Computed values

crystal; system; functional; remark; overall reaction energy per atom removed [eV]
α-AlF3(01-12) at the pentacoordinated surface site; reaction Al* + 3 F* + Hacnac(g) → Al vacancy + AlF2(acnac)(g) + HF(g) (acnac = 4-iminopent-2-en-2-olate) at a top Al atom (originally bonded to 5 F), periodic surface cell, 1.92 nm² in area; rev-vdW-DF2//r2SCAN+rVV10; r2SCAN+rVV10 missed its lab check on which materials etch; 3.81